Relaxed structures from a DFT study of RhCp(CO)2 adsorbed on Rh(211) precovered with 1.7 (Cp) per nm²

They can include metastable forms and reference structures, such as a clean host or a free molecule. Learned potentials proposed many of the starting structures, and made any amorphous part.

A slab (C22H20O2Rh121), relaxed in rev-vdW-DF2 with the first 60 atoms held:
165
Lattice="13.4753 0 0 -2.6951 13.2031 0 0 0 25" pbc="T T F"
Rh 6.738 0 6
Rh -0.27 1.32 6
Rh 6.199 2.641 6
Rh -0.808 3.961 6
Rh 5.66 5.281 6
Rh -1.347 6.601 6
Rh 5.121 7.922 6
Rh -1.887 9.242 6
Rh 4.582 10.562 6
Rh -2.426 11.883 6
Rh 2.156 0.44 6.778
Rh 8.624 1.76 6.778
Rh 1.617 3.081 6.778
Rh 8.085 4.401 6.778
Rh 1.078 5.721 6.778
Rh 7.546 7.042 6.778
Rh 0.539 8.362 6.778
Rh 7.007 9.682 6.778
Rh 0 11.002 6.778
Rh 6.468 12.323 6.778
Rh 11.05 0.88 7.556
Rh 4.043 2.2 7.556
Rh 10.511 3.521 7.556
Rh 3.504 4.841 7.556
Rh 9.972 6.161 7.556
Rh 2.965 7.482 7.556
Rh 9.433 8.802 7.556
Rh 2.426 10.122 7.556
Rh 8.894 11.443 7.556
Rh 1.887 12.763 7.556
Rh 0 0 8.334
Rh 6.468 1.32 8.334
Rh -0.539 2.641 8.334
Rh 5.929 3.961 8.334
Rh -1.078 5.281 8.334
Rh 5.39 6.601 8.334
Rh -1.617 7.922 8.334
Rh 4.851 9.242 8.334
Rh -2.156 10.562 8.334
Rh 4.312 11.883 8.334
Rh 8.894 0.44 9.112
Rh 1.887 1.76 9.112
Rh 8.355 3.081 9.112
Rh 1.347 4.401 9.112
Rh 7.816 5.721 9.112
Rh 0.808 7.042 9.112
Rh 7.277 8.362 9.112
Rh 0.27 9.682 9.112
Rh 6.738 11.002 9.112
Rh -0.269 12.323 9.112
Rh 4.312 0.88 9.89
Rh 10.78 2.2 9.89
Rh 3.773 3.521 9.89
Rh 10.241 4.841 9.89
Rh 3.234 6.161 9.89
Rh 9.702 7.482 9.89
Rh 2.695 8.802 9.89
Rh 9.163 10.122 9.89
Rh 2.156 11.443 9.89
Rh 8.624 12.763 9.89
Rh 12.114 6.592 10.65
Rh 11.581 9.24 10.641
Rh 11.04 11.882 10.648
Rh 6.725 -0.001 10.658
Rh 13.19 1.328 10.654
Rh 6.186 2.636 10.662
Rh 12.656 3.962 10.655
Rh 5.649 5.278 10.652
Rh 5.101 7.929 10.674
Rh 4.568 10.551 10.674
Rh 2.139 0.435 11.429
Rh 8.609 1.759 11.413
Rh 1.608 3.085 11.425
Rh 8.069 4.382 11.411
Rh 1.07 5.695 11.419
Rh 7.517 7.044 11.414
Rh 0.511 8.356 11.397
Rh 6.981 9.674 11.43
Rh -0.017 11.017 11.415
Rh 6.452 12.323 11.404
Rh 11.057 0.899 12.207
Rh 4.047 2.196 12.219
Rh 10.509 3.516 12.185
Rh 3.504 4.838 12.182
Rh 9.97 6.149 12.182
Rh 2.972 7.475 12.198
Rh 9.418 8.805 12.19
Rh 2.432 10.129 12.203
Rh 8.882 11.442 12.198
Rh 1.891 12.766 12.196
Rh 13.467 0.022 12.977
Rh 6.464 1.327 13.032
Rh -0.542 2.659 13.012
Rh 5.933 3.95 13.032
Rh 12.387 5.275 13.012
Rh 5.367 6.563 12.988
Rh 11.839 7.916 13.002
Rh 11.289 10.549 12.976
Rh 4.306 11.903 13.005
Rh 4.845 9.259 13.248
Rh 8.898 0.427 13.678
Rh 1.864 1.768 13.678
Rh 7.796 5.714 13.662
Rh 0.746 7.06 13.659
Rh 0.217 9.65 13.674
Rh 6.72 11.044 13.747
Rh 8.297 3.058 13.835
Rh 7.268 8.274 13.817
Rh 1.276 4.396 13.893
Rh -0.333 12.299 13.854
Rh 3.763 3.541 14.446
Rh 9.728 7.441 14.403
Rh 2.551 8.773 14.421
Rh 4.244 0.858 14.477
Rh 10.729 2.207 14.474
Rh 10.166 4.846 14.462
Rh 3.151 6.184 14.469
Rh 2.085 11.399 14.46
Rh 8.615 12.81 14.508
Rh 9.085 10.057 14.603
Rh 10.995 11.841 15.343
C 5.277 9.385 15.395
C 6.093 8.181 15.628
C 6.164 10.544 15.702
H 5.654 7.193 15.778
H 4.241 9.413 15.802
C 8.438 3.103 15.993
C 1.463 3.741 16.03
C 0.932 5.07 15.974
C -0.16 12.28 16.034
H -0.123 5.323 16.083
C 7.393 8.57 16.084
C 10.463 10.071 16.055
H 0.855 2.846 16.182
C 7.47 10.022 16.169
H 5.741 11.442 16.164
C 9.569 12.912 16.246
C 3.152 0.411 16.281
C 9.542 2.161 16.29
H 7.406 2.864 16.274
C 8.994 4.45 16.257
C 2.025 6.01 16.3
C 0.938 11.297 16.278
C 2.904 3.816 16.351
C 3.218 5.238 16.516
H 8.364 5.299 16.525
C 4.547 0.241 16.568
H 9.374 1.13 16.6
H 2.541 1.247 16.612
C 10.729 2.91 16.582
C 10.389 4.331 16.573
H 8.093 7.909 16.598
H 0.726 10.272 16.587
C 2.149 12.012 16.564
H 1.832 6.993 16.733
H -1.089 12.089 16.673
H 5.192 0.979 17.049
H 3.388 3.07 16.988
O 10.776 9.375 16.964
H 7.999 10.521 16.984
H 3.035 11.588 17.04
H 11.617 2.504 17.066
H 10.99 5.097 17.066
H 4.098 5.587 17.056
O 12.095 0.124 17.346

A slab (C22H20O2Rh121), relaxed in rev-vdW-DF2 with the first 60 atoms held:
165
Lattice="13.4753 0 0 -2.6951 13.2031 0 0 0 25" pbc="T T F"
Rh 6.738 0 6
Rh -0.27 1.32 6
Rh 6.199 2.641 6
Rh -0.808 3.961 6
Rh 5.66 5.281 6
Rh -1.347 6.601 6
Rh 5.121 7.922 6
Rh -1.887 9.242 6
Rh 4.582 10.562 6
Rh -2.426 11.883 6
Rh 2.156 0.44 6.778
Rh 8.624 1.76 6.778
Rh 1.617 3.081 6.778
Rh 8.085 4.401 6.778
Rh 1.078 5.721 6.778
Rh 7.546 7.042 6.778
Rh 0.539 8.362 6.778
Rh 7.007 9.682 6.778
Rh 0 11.002 6.778
Rh 6.468 12.323 6.778
Rh 11.05 0.88 7.556
Rh 4.043 2.2 7.556
Rh 10.511 3.521 7.556
Rh 3.504 4.841 7.556
Rh 9.972 6.161 7.556
Rh 2.965 7.482 7.556
Rh 9.433 8.802 7.556
Rh 2.426 10.122 7.556
Rh 8.894 11.443 7.556
Rh 1.887 12.763 7.556
Rh 0 0 8.334
Rh 6.468 1.32 8.334
Rh -0.539 2.641 8.334
Rh 5.929 3.961 8.334
Rh -1.078 5.281 8.334
Rh 5.39 6.601 8.334
Rh -1.617 7.922 8.334
Rh 4.851 9.242 8.334
Rh -2.156 10.562 8.334
Rh 4.312 11.883 8.334
Rh 8.894 0.44 9.112
Rh 1.887 1.76 9.112
Rh 8.355 3.081 9.112
Rh 1.347 4.401 9.112
Rh 7.816 5.721 9.112
Rh 0.808 7.042 9.112
Rh 7.277 8.362 9.112
Rh 0.27 9.682 9.112
Rh 6.738 11.002 9.112
Rh -0.269 12.323 9.112
Rh 4.312 0.88 9.89
Rh 10.78 2.2 9.89
Rh 3.773 3.521 9.89
Rh 10.241 4.841 9.89
Rh 3.234 6.161 9.89
Rh 9.702 7.482 9.89
Rh 2.695 8.802 9.89
Rh 9.163 10.122 9.89
Rh 2.156 11.443 9.89
Rh 8.624 12.763 9.89
Rh 12.651 3.96 10.648
Rh 11.572 9.231 10.642
Rh 13.197 1.326 10.654
Rh 6.183 2.639 10.663
Rh 5.656 5.281 10.655
Rh 12.121 6.592 10.651
Rh 5.109 7.915 10.66
Rh 4.567 10.557 10.654
Rh 11.033 11.886 10.652
Rh 4.034 13.201 10.651
Rh 2.143 0.44 11.423
Rh 8.609 1.751 11.408
Rh 1.595 3.089 11.434
Rh 8.063 4.409 11.424
Rh 1.068 5.693 11.422
Rh 7.531 7.032 11.431
Rh 0.519 8.354 11.395
Rh 6.985 9.691 11.442
Rh -0.028 11.013 11.413
Rh 6.458 12.311 11.423
Rh 11.046 0.871 12.202
Rh 4.044 2.199 12.216
Rh 10.505 3.535 12.2
Rh 3.508 4.84 12.183
Rh 9.973 6.157 12.178
Rh 2.973 7.468 12.194
Rh 9.436 8.783 12.201
Rh 2.42 10.127 12.194
Rh 8.876 11.456 12.226
Rh 1.889 12.765 12.195
Rh 13.456 0.015 12.991
Rh 6.455 1.321 13.009
Rh 12.925 2.653 13.008
Rh 5.926 3.958 13.017
Rh 12.392 5.285 13.015
Rh 5.382 6.58 13.02
Rh 11.851 7.907 13.007
Rh 4.837 9.219 13.019
Rh 11.311 10.531 12.961
Rh 4.293 11.888 12.976
Rh 8.875 0.431 13.744
Rh 1.865 1.772 13.673
Rh 8.336 3.039 13.668
Rh 0.77 7.061 13.664
Rh 7.264 8.381 13.681
Rh 0.244 9.643 13.678
Rh -0.305 12.302 13.818
Rh 1.289 4.408 13.899
Rh 7.75 5.701 13.884
Rh 6.67 10.97 13.874
Rh 10.752 2.234 14.417
Rh 3.767 3.542 14.446
Rh 2.637 8.792 14.399
Rh 4.247 0.863 14.477
Rh 10.204 4.8 14.457
Rh 3.184 6.197 14.476
Rh 9.677 7.462 14.451
Rh 9.181 10.058 14.516
Rh 2.092 11.392 14.47
Rh 8.595 12.834 14.718
Rh -2.409 11.828 15.308
H 4.549 11.132 15.617
C 5.526 11.618 15.646
C 5.69 13.084 15.736
C 12.763 0.22 15.927
H 7.535 0.524 15.986
C 1.478 3.772 16.04
C 7.759 4.918 15.976
C 0.97 5.11 15.986
C 7.54 6.332 15.999
C -0.179 12.274 16.014
H 6.973 4.168 16.082
H -0.082 5.376 16.098
H 6.565 6.804 16.132
C 6.729 10.985 16.084
H 0.853 2.894 16.208
C 10.241 10.239 16.191
C 9.712 0.104 16.32
C 3.102 0.416 16.259
C 9.176 4.664 16.31
C 2.076 6.033 16.315
C 8.815 6.999 16.326
C 0.932 11.311 16.277
C 2.921 3.827 16.356
C 3.258 5.243 16.523
C 9.811 5.949 16.495
H 6.789 9.961 16.456
C 7.656 12.041 16.522
C 4.494 0.274 16.577
H 2.466 1.244 16.567
H 0.733 10.286 16.593
C 2.12 12.05 16.585
H 1.902 7.02 16.747
H -1.1 12.064 16.671
H 9.994 1.018 16.846
O 12.946 1.047 16.765
H 9.497 3.752 16.819
H 8.855 7.926 16.901
H 3.394 3.069 16.988
H 4.152 5.582 17.046
H 10.757 6.104 17.011
H 5.108 1.023 17.08
H 2.996 11.645 17.093
O 10.318 9.726 17.26
H 8.428 11.861 17.27

A slab (C22H20O2Rh121), relaxed in rev-vdW-DF2 with the first 60 atoms held:
165
Lattice="13.4753 0 0 -2.6951 13.2031 0 0 0 25" pbc="T T F"
Rh 6.738 0 6
Rh -0.27 1.32 6
Rh 6.199 2.641 6
Rh -0.808 3.961 6
Rh 5.66 5.281 6
Rh -1.347 6.601 6
Rh 5.121 7.922 6
Rh -1.887 9.242 6
Rh 4.582 10.562 6
Rh -2.426 11.883 6
Rh 2.156 0.44 6.778
Rh 8.624 1.76 6.778
Rh 1.617 3.081 6.778
Rh 8.085 4.401 6.778
Rh 1.078 5.721 6.778
Rh 7.546 7.042 6.778
Rh 0.539 8.362 6.778
Rh 7.007 9.682 6.778
Rh 0 11.002 6.778
Rh 6.468 12.323 6.778
Rh 11.05 0.88 7.556
Rh 4.043 2.2 7.556
Rh 10.511 3.521 7.556
Rh 3.504 4.841 7.556
Rh 9.972 6.161 7.556
Rh 2.965 7.482 7.556
Rh 9.433 8.802 7.556
Rh 2.426 10.122 7.556
Rh 8.894 11.443 7.556
Rh 1.887 12.763 7.556
Rh 0 0 8.334
Rh 6.468 1.32 8.334
Rh -0.539 2.641 8.334
Rh 5.929 3.961 8.334
Rh -1.078 5.281 8.334
Rh 5.39 6.601 8.334
Rh -1.617 7.922 8.334
Rh 4.851 9.242 8.334
Rh -2.156 10.562 8.334
Rh 4.312 11.883 8.334
Rh 8.894 0.44 9.112
Rh 1.887 1.76 9.112
Rh 8.355 3.081 9.112
Rh 1.347 4.401 9.112
Rh 7.816 5.721 9.112
Rh 0.808 7.042 9.112
Rh 7.277 8.362 9.112
Rh 0.27 9.682 9.112
Rh 6.738 11.002 9.112
Rh -0.269 12.323 9.112
Rh 4.312 0.88 9.89
Rh 10.78 2.2 9.89
Rh 3.773 3.521 9.89
Rh 10.241 4.841 9.89
Rh 3.234 6.161 9.89
Rh 9.702 7.482 9.89
Rh 2.695 8.802 9.89
Rh 9.163 10.122 9.89
Rh 2.156 11.443 9.89
Rh 8.624 12.763 9.89
Rh 13.191 1.315 10.648
Rh -0.809 3.969 10.628
Rh 6.719 -0.001 10.669
Rh 6.187 2.644 10.68
Rh 5.644 5.284 10.665
Rh 12.114 6.6 10.658
Rh 5.105 7.922 10.656
Rh 11.581 9.238 10.659
Rh 4.571 10.558 10.659
Rh 11.035 11.873 10.662
Rh 2.136 0.427 11.418
Rh 8.587 1.754 11.4
Rh 1.593 3.075 11.423
Rh 8.042 4.406 11.4
Rh 1.054 5.707 11.425
Rh 7.517 7.052 11.412
Rh 0.526 8.36 11.416
Rh 6.999 9.673 11.417
Rh -0.006 10.985 11.412
Rh 6.456 12.319 11.396
Rh 11.04 0.882 12.195
Rh 4.043 2.19 12.169
Rh 10.477 3.515 12.187
Rh 3.491 4.844 12.176
Rh 9.964 6.176 12.194
Rh 2.966 7.493 12.193
Rh 9.43 8.813 12.188
Rh 2.436 10.117 12.187
Rh 8.9 11.441 12.221
Rh 1.911 12.743 12.195
Rh 12.875 2.646 12.901
Rh 12.36 5.287 12.986
Rh 5.37 6.62 13.037
Rh -1.613 7.928 13.023
Rh 4.861 9.255 13.04
Rh 11.321 10.541 13.025
Rh 4.327 11.878 13.027
Rh 10.769 13.178 13
Rh 6.473 1.298 13.238
Rh 5.881 3.989 13.225
Rh 8.91 0.421 13.68
Rh 8.325 3.098 13.704
Rh 7.813 5.735 13.665
Rh 0.785 6.989 13.68
Rh 6.733 11.036 13.689
Rh -0.302 12.294 13.674
Rh 1.844 1.686 13.84
Rh 7.224 8.36 13.832
Rh 0.209 9.656 13.829
Rh 1.186 4.35 13.95
Rh 4.22 0.869 14.422
Rh 3.631 3.485 14.422
Rh 10.208 4.853 14.403
Rh 3.144 6.122 14.402
Rh 9.656 7.47 14.473
Rh 2.631 8.751 14.464
Rh 9.107 10.128 14.472
Rh 2.101 11.411 14.461
Rh 8.643 12.832 14.506
Rh 10.704 2.261 14.571
Rh -0.229 2.152 15.406
C 6.176 3.884 15.447
C 6.644 1.567 15.468
C 7.301 2.908 15.474
H 7.192 0.681 15.806
C 1.545 1.349 15.798
C 0.499 4.09 15.761
H 6.352 4.913 15.782
C 5.27 1.743 15.981
C 4.972 3.196 15.964
C 7.378 8.36 15.994
C 0.358 9.677 15.99
H 8.075 3.083 16.242
C 8.472 7.402 16.282
H 6.345 8.128 16.279
C 1.416 8.679 16.27
H -0.683 9.476 16.27
C 7.949 9.697 16.266
C 0.969 10.996 16.27
C 10.164 1.232 16.43
H 9.105 0.982 16.472
H 7.32 10.545 16.538
C 11.218 0.208 16.556
H 8.286 6.372 16.589
H 1.193 7.65 16.555
C 9.67 8.136 16.579
C 2.638 9.371 16.569
C 9.345 9.562 16.576
C 2.361 10.808 16.564
H 0.383 11.867 16.566
O 2.111 0.871 16.728
H 4.904 1.123 16.812
C 10.711 2.513 16.772
H 4.399 3.645 16.79
O 0.448 4.723 16.762
H 10.124 3.39 17.05
H 3.011 11.539 17.049
H 8.283 12.44 17.009
C 12.41 0.933 17.061
H 10.562 7.725 17.053
H 3.51 8.931 17.054
H 9.965 10.318 17.061
C 12.086 2.309 17.243
H 13.232 0.423 17.561
H 12.603 3.006 17.9

A slab (C22H20O2Rh121), relaxed in rev-vdW-DF2 with the first 60 atoms held:
165
Lattice="13.4753 0 0 -2.6951 13.2031 0 0 0 25" pbc="T T F"
Rh 6.738 0 6
Rh -0.27 1.32 6
Rh 6.199 2.641 6
Rh -0.808 3.961 6
Rh 5.66 5.281 6
Rh -1.347 6.601 6
Rh 5.121 7.922 6
Rh -1.887 9.242 6
Rh 4.582 10.562 6
Rh -2.426 11.883 6
Rh 2.156 0.44 6.778
Rh 8.624 1.76 6.778
Rh 1.617 3.081 6.778
Rh 8.085 4.401 6.778
Rh 1.078 5.721 6.778
Rh 7.546 7.042 6.778
Rh 0.539 8.362 6.778
Rh 7.007 9.682 6.778
Rh 0 11.002 6.778
Rh 6.468 12.323 6.778
Rh 11.05 0.88 7.556
Rh 4.043 2.2 7.556
Rh 10.511 3.521 7.556
Rh 3.504 4.841 7.556
Rh 9.972 6.161 7.556
Rh 2.965 7.482 7.556
Rh 9.433 8.802 7.556
Rh 2.426 10.122 7.556
Rh 8.894 11.443 7.556
Rh 1.887 12.763 7.556
Rh 0 0 8.334
Rh 6.468 1.32 8.334
Rh -0.539 2.641 8.334
Rh 5.929 3.961 8.334
Rh -1.078 5.281 8.334
Rh 5.39 6.601 8.334
Rh -1.617 7.922 8.334
Rh 4.851 9.242 8.334
Rh -2.156 10.562 8.334
Rh 4.312 11.883 8.334
Rh 8.894 0.44 9.112
Rh 1.887 1.76 9.112
Rh 8.355 3.081 9.112
Rh 1.347 4.401 9.112
Rh 7.816 5.721 9.112
Rh 0.808 7.042 9.112
Rh 7.277 8.362 9.112
Rh 0.27 9.682 9.112
Rh 6.738 11.002 9.112
Rh -0.269 12.323 9.112
Rh 4.312 0.88 9.89
Rh 10.78 2.2 9.89
Rh 3.773 3.521 9.89
Rh 10.241 4.841 9.89
Rh 3.234 6.161 9.89
Rh 9.702 7.482 9.89
Rh 2.695 8.802 9.89
Rh 9.163 10.122 9.89
Rh 2.156 11.443 9.89
Rh 8.624 12.763 9.89
Rh 6.728 0 10.649
Rh 5.114 7.921 10.642
Rh 11.037 11.877 10.65
Rh 13.193 1.314 10.656
Rh 6.18 2.641 10.677
Rh 12.644 3.959 10.671
Rh 5.646 5.272 10.673
Rh 12.117 6.602 10.684
Rh 11.579 9.239 10.661
Rh 4.564 10.57 10.655
Rh 2.144 0.416 11.407
Rh 8.611 1.753 11.407
Rh 1.602 3.07 11.388
Rh 8.045 4.393 11.426
Rh 1.039 5.714 11.399
Rh 7.518 7.038 11.431
Rh 0.504 8.357 11.41
Rh 6.977 9.678 11.409
Rh -0.024 11.001 11.416
Rh 6.455 12.334 11.409
Rh 11.052 0.883 12.182
Rh 4.056 2.168 12.192
Rh 10.52 3.509 12.2
Rh 3.497 4.854 12.181
Rh 9.954 6.154 12.168
Rh 2.954 7.473 12.187
Rh 9.438 8.804 12.178
Rh 2.419 10.131 12.191
Rh 8.89 11.456 12.182
Rh 1.888 12.752 12.183
Rh 6.47 1.293 13.006
Rh 12.935 2.625 13.013
Rh 5.362 6.601 12.982
Rh 4.821 9.275 12.969
Rh 11.311 10.575 13.023
Rh 4.321 11.896 13.023
Rh 10.775 13.193 13.028
Rh 5.902 3.916 13.243
Rh 12.378 5.252 13.241
Rh 11.847 7.931 13.234
Rh 1.827 1.745 13.67
Rh 8.337 3.064 13.677
Rh 1.322 4.373 13.683
Rh 0.808 7.014 13.721
Rh 0.274 9.678 13.67
Rh 6.717 11.009 13.675
Rh 8.837 0.431 13.84
Rh 7.693 5.726 13.825
Rh 7.257 8.399 13.842
Rh -0.332 12.307 13.832
Rh 3.614 3.478 14.384
Rh 10.095 4.854 14.419
Rh 9.593 7.44 14.425
Rh 9.174 10.145 14.402
Rh 4.236 0.862 14.456
Rh 10.728 2.19 14.461
Rh 3.251 6.087 14.528
Rh 2.642 8.805 14.485
Rh 2.103 11.428 14.462
Rh 8.571 12.738 14.464
Rh 5.088 8.008 15.338
C 6.15 3.972 15.465
C -0.875 5.478 15.472
C -0.217 6.812 15.495
C -1.333 7.795 15.471
H 6.772 3.09 15.674
C 6.725 5.319 15.7
C 6.886 8.83 15.719
H -0.315 4.598 15.809
H -1.157 8.822 15.81
C 9.01 0.468 16.006
C 4.762 3.956 15.998
C 11.216 5.651 15.97
C 10.929 7.108 15.97
C -0.169 12.33 15.998
C 5.607 6.168 16.208
H 0.59 6.974 16.233
H 7.975 0.258 16.3
C 3.131 0.452 16.271
C 9.621 1.791 16.279
C 4.395 5.353 16.283
H 7.658 5.374 16.285
C 3.372 8.674 16.264
C 0.902 11.347 16.275
H -1.206 12.122 16.285
C 7.382 12.681 16.282
C 11.298 0.176 16.567
C 4.527 0.275 16.562
H 2.534 1.316 16.565
C 11.017 1.611 16.562
H 9.033 2.658 16.587
H 0.705 10.316 16.569
H 7.171 11.655 16.584
C 2.119 12.046 16.571
H 4.472 3.172 16.715
O 7.363 9.229 16.735
H 10.868 5.03 16.812
H 10.36 7.556 16.801
H 5.176 1.009 17.043
H 11.669 2.346 17.037
H 9.481 12.944 17.044
H 3.651 5.576 17.059
H 5.823 6.819 17.084
H 2.994 11.605 17.051
O 3.176 8.83 17.424

A slab (C22H20O2Rh121), relaxed in rev-vdW-DF2 with the first 60 atoms held:
165
Lattice="13.4753 0 0 -2.6951 13.2031 0 0 0 32.5" pbc="T T F"
Rh 6.738 0 6
Rh -0.27 1.32 6
Rh 6.199 2.641 6
Rh -0.808 3.961 6
Rh 5.66 5.281 6
Rh -1.347 6.601 6
Rh 5.121 7.922 6
Rh -1.887 9.242 6
Rh 4.582 10.562 6
Rh -2.426 11.883 6
Rh 2.156 0.44 6.778
Rh 8.624 1.76 6.778
Rh 1.617 3.081 6.778
Rh 8.085 4.401 6.778
Rh 1.078 5.721 6.778
Rh 7.546 7.042 6.778
Rh 0.539 8.362 6.778
Rh 7.007 9.682 6.778
Rh 0 11.002 6.778
Rh 6.468 12.323 6.778
Rh 11.05 0.88 7.556
Rh 4.043 2.2 7.556
Rh 10.511 3.521 7.556
Rh 3.504 4.841 7.556
Rh 9.972 6.161 7.556
Rh 2.965 7.482 7.556
Rh 9.433 8.802 7.556
Rh 2.426 10.122 7.556
Rh 8.894 11.443 7.556
Rh 1.887 12.763 7.556
Rh 0 0 8.334
Rh 6.468 1.32 8.334
Rh -0.539 2.641 8.334
Rh 5.929 3.961 8.334
Rh -1.078 5.281 8.334
Rh 5.39 6.601 8.334
Rh -1.617 7.922 8.334
Rh 4.851 9.242 8.334
Rh -2.156 10.562 8.334
Rh 4.312 11.883 8.334
Rh 8.894 0.44 9.112
Rh 1.887 1.76 9.112
Rh 8.355 3.081 9.112
Rh 1.347 4.401 9.112
Rh 7.816 5.721 9.112
Rh 0.808 7.042 9.112
Rh 7.277 8.362 9.112
Rh 0.27 9.682 9.112
Rh 6.738 11.002 9.112
Rh -0.269 12.323 9.112
Rh 4.312 0.88 9.89
Rh 10.78 2.2 9.89
Rh 3.773 3.521 9.89
Rh 10.241 4.841 9.89
Rh 3.234 6.161 9.89
Rh 9.702 7.482 9.89
Rh 2.695 8.802 9.89
Rh 9.163 10.122 9.89
Rh 2.156 11.443 9.89
Rh 8.624 12.763 9.89
Rh 13.191 1.318 10.654
Rh 6.182 2.633 10.655
Rh 12.644 3.956 10.658
Rh 5.641 5.282 10.654
Rh 12.107 6.602 10.664
Rh 5.107 7.923 10.662
Rh 11.576 9.241 10.664
Rh 4.572 10.56 10.669
Rh 11.033 11.874 10.669
Rh 4.028 13.197 10.66
Rh 2.132 0.422 11.397
Rh 8.603 1.73 11.426
Rh 1.591 3.076 11.388
Rh 8.055 4.394 11.398
Rh 1.044 5.726 11.397
Rh 7.519 7.052 11.413
Rh 0.522 8.371 11.414
Rh 6.999 9.678 11.418
Rh -0.013 10.986 11.413
Rh 6.453 12.326 11.425
Rh 11.05 0.877 12.184
Rh 4.038 2.189 12.175
Rh 10.508 3.504 12.19
Rh 3.494 4.849 12.174
Rh 9.971 6.173 12.193
Rh 2.962 7.503 12.198
Rh 9.435 8.805 12.193
Rh 2.431 10.123 12.195
Rh 8.899 11.441 12.22
Rh 1.892 12.742 12.197
Rh 13.472 0.009 13.027
Rh 6.453 1.315 13.023
Rh 12.936 2.634 13.037
Rh 5.905 3.961 13.026
Rh 12.39 5.275 13.034
Rh 5.376 6.606 13.038
Rh -1.611 7.929 13.033
Rh 4.853 9.245 13.033
Rh -2.153 10.564 13.039
Rh 4.307 11.883 13.026
Rh 1.863 1.769 13.693
Rh 8.31 3.102 13.666
Rh 1.328 4.386 13.693
Rh 7.786 5.691 13.671
Rh 0.794 7.004 13.68
Rh 6.715 11 13.667
Rh -0.296 12.351 13.681
Rh 7.218 8.33 13.82
Rh 0.219 9.672 13.825
Rh 8.831 0.438 13.893
Rh 4.244 0.902 14.41
Rh 3.714 3.508 14.409
Rh 10.18 4.83 14.395
Rh 3.181 6.113 14.41
Rh 8.616 12.777 14.446
Rh 10.72 2.233 14.468
Rh 9.646 7.437 14.465
Rh 2.638 8.764 14.476
Rh 9.091 10.092 14.478
Rh 2.087 11.455 14.477
C 8.498 1.125 15.977
C 7.359 8.275 15.981
C 0.345 9.696 15.987
C 6.312 12.99 16.03
H 7.446 1.393 16.088
H 5.687 12.106 16.176
C 9.607 2.044 16.301
C 8.454 7.321 16.268
H 6.326 8.034 16.256
C 1.416 8.714 16.273
H -0.695 9.481 16.26
C 7.921 9.611 16.259
C 0.939 11.021 16.273
C 7.753 13.041 16.351
C 10.789 1.253 16.51
H 7.287 10.447 16.547
H 8.266 6.285 16.556
H 1.204 7.684 16.563
C 9.647 8.058 16.576
C 2.627 9.42 16.579
C 9.316 9.483 16.575
C 2.331 10.853 16.579
H 0.336 11.884 16.56
H 9.439 3.03 16.735
H 11.686 1.596 17.023
H 8.23 12.282 16.978
H 10.538 7.651 17.056
H 3.501 8.991 17.07
H 9.928 10.238 17.072
H 2.962 11.593 17.072
H 10.649 4.856 18.878
H -0.265 3.985 18.992
C 10.97 3.878 19.228
C 12.337 3.418 19.305
C 10.143 2.848 19.716
C 12.343 2.07 19.771
H 9.061 2.876 19.811
H -0.261 1.438 19.91
C 10.994 1.742 20.095
H 10.649 0.795 20.5
Rh 11.559 3.473 21.426
C -0.989 4.878 22.202
O -0.407 5.757 22.674
C 10.886 3.005 23.089
O 10.469 2.695 24.121
